Si3Ge3N8 (Pm), +2.25% biaxial strain in the (010) plane by MACE-MPA-0+D3(BJ) (machine-learned potential) → strain-induced change in total energy 16.20 meV/atom, direction-averaged in-plane stress σ_ip (positive for tension) 9.701 GPa
GaAlNP (P3m1), -3% (101̄0) biaxial strain, out-of-plane dimension fixed by PBEsol → strain-induced change in total energy 25.72 meV/atom, direction-averaged in-plane stress σ_ip (positive for tension) -9.406 GPa
SnSi₄ (Cm), +1% (010) biaxial strain by MACE-MPA-0 (machine-learned potential) → strain-induced change in total energy 2.057 meV/atom, direction-averaged in-plane stress σ_ip (positive for tension) 1.424 GPa
La₂NiAl₈ (P4/mmm), +2.25% shear deformation between [001] and [110] by SevenNet-0 (machine-learned potential) → strain-induced change in total energy 8.588 meV/atom, σ_shear 0.701 GPa
MnFe₃ (R3̄m), +0.5% (112̄0) biaxial strain by MEAM (force field) → strain-induced change in total energy 0.602 meV/atom, direction-averaged in-plane stress σ_ip (positive for tension) 1.609 GPa
AlInGa4P4As2 (Cm), +2% biaxial strain in the (100) plane, other dimensions held by GFN1-xTB (tight binding) → strain-induced change in total energy 8.996 meV/atom, direction-averaged in-plane stress σ_ip (positive for tension) 2.986 GPa
WS₂ (P6₃/mmc), +1.2% (0001) biaxial strain by PBE+D3(BJ) → strain-induced change in total energy 4.457 meV/atom, direction-averaged in-plane stress σ_ip (positive for tension) 3.480 GPa
ω-Ti, +3% (101̄0) biaxial strain, out-of-plane dimension fixed by GFN1-xTB (tight binding) → strain-induced change in total energy 32.94 meV/atom, direction-averaged in-plane stress σ_ip (positive for tension) 8.121 GPa
Ca4GeN4 (P21/c), -3% biaxial strain in the (010) plane by PET-OMat-S (machine-learned potential) → strain-induced change in total energy 17.63 meV/atom, direction-averaged in-plane stress σ_ip (positive for tension) -6.224 GPa
Ti2GaC MAX phase (P63/mmc), +3.6% shear strain between [0001] and [11-20] by PET-OMAD-S (machine-learned potential) → strain-induced change in total energy 5.589 meV/atom, σ_shear 3.696 GPa
sigma-phase Ta₂Al, -0.5% [110] uniaxial strain by EAM (force field) → strain-induced change in total energy 0.171 meV/atom, tension-positive uniaxial stress -0.623 GPa
MgCaO₂ (R3̄m), -1% (112̄0) biaxial strain by CHGNet 0.3.0 (machine-learned potential) → strain-induced change in total energy 1.564 meV/atom, direction-averaged in-plane stress σ_ip (positive for tension) -2.179 GPa
WMo₃S₈ (Cm), -1% [010] uniaxial strain by vdW-DF-cx → strain-induced change in total energy 1.252 meV/atom, tension-positive uniaxial stress -2.328 GPa
lonsdaleite (C), -3% (101̄0) biaxial strain by RPBE → strain-induced change in total energy 45.94 meV/atom, direction-averaged in-plane stress σ_ip (positive for tension) -41.80 GPa
ZnSiN₂ (R3m), -2.4% (0001) biaxial strain by PET-OMat-S+D3(BJ) (machine-learned potential) → strain-induced change in total energy 15.47 meV/atom, direction-averaged in-plane stress σ_ip (positive for tension) -10.09 GPa
rhombohedral BaTiO3 (R3m), +2% uniaxial strain along [0001], other dimensions held by PBE → strain-induced change in total energy 2.792 meV/atom, tension-positive uniaxial stress 3.519 GPa